Simulation summary

[DFT-LDA] InGaAlAs3 (P3m1), neutral As vacancy (next to 3 Al and 1 In), 24-atom cell, from the pure elements: formation energy E_f = 3.32 eV
[r2SCAN meta-GGA] rhombohedral ordered In0.25Ga0.75P0.5Sb0.5 (R3m, no. 160), neutral antimony vacancy (V_{Sb}) (next to 1 Ga and 3 In), 32 atoms per supercell, pure elements as reference (remark: doubtful): formation energy E_f = 1.16 eV